First-principles data

Vac_Ti in anatase TiO2 (M_tot = 1 μ_B at q = -3, M_tot = 0 μ_B at q = -4) was studied in HISS (remark: one charge is never the lowest (negative U); the host also self-traps holes; from an extrapolated curve; such barriers missed their lab check, and real ones can be far lower), where its classical h⁺ capture barrier (CCD curve crossing, q_initial = -4) equals 0.00 eV. The Ge_Si-Ti_Si complex in 4H-SiC [P6_3mc] (Si_h–Si_k site pair, M(q = 0) = 0 μ_B, M(q = -1) = 1 μ_B) was studied in HSE06 (remark: the pair isn't bound at some charges; such barriers missed their lab check, and real ones can be far lower), where its ΔE_b for electron capture, q = 0 (classical, from potential energy curves along the configuration coordinate) equals 0.04 eV and its electron capture barrier from Marcus theory (initial charge state 0) equals 0.04 eV.